Simulation summary

compound, case, theory, remark, apparent activation energy relative to the separated reactants [eV], E_a from the adsorbed state [eV]
a-SiO2 with a surface OH coverage of 4.1 per nm², "reaction [C4H10O3P]* + Mo(CO)6 → [C4H10O3P]Mo(CO)5* + CO at a full inhibitor layer of butylphosphonic acid (bound by BuPO3H2 + OH* → PC4H10O3* + H2O; 3.4 per nm²), 1.45 nm² surface unit cell", rev-vdW-DF2//r2SCAN+rVV10, not checked against measurements; an unconfirmed saddle; one patch of a glass that a learned potential made; the slab has a lower form, 0.84, 1.49